Mg2TeSe [P4/mmm], 1 + 1 superlattice by GGA-PBE => formation energy -0.97 eV/atom
tetragonal TaNbS2F4 [#123], 2:2 superlattice by GGA-PBEsol => density 4.481 g/cm³, mean distance to the nearest neighbour 2.097 Å, lattice constant a 4.051 Å, lattice constant c 18.70 Å, mean distance from Ta to its 4 nearest neighbours 2.026 Å, mean distance from Nb to its 4 nearest neighbours 2.026 Å
tetragonal InGaAl2P4 [#115], 1:1 superlattice by revPBE => hole mass (harmonic mean over directions) 0.267 m_e
Pb2Sn2S2TeSe [Pmm2], 2 + 2 superlattice by MACE-MPA-0 (machine-learned potential) => formation energy -0.43 eV/atom
CeCuZnP2 [P3m1] by r²SCAN => net magnetic moment 0.19 μB/atom
InAlSb2 [R3m] by GGA-PBEsol => theoretical band gap 0.22 eV
Ga2AlInO6 [Pm], 2 + 2 superlattice by LAK (remark: doubtful: it includes the strain energy of another functional's geometry) => formation energy -2.35 eV/atom
GaAs by GGA-PBE (remark: doubtful: the gap is so narrow that the bands may be crossed or inverted) => theoretical band gap 0.14 eV; vs experimental value: band gap = 1.42 eV (cubic, direct)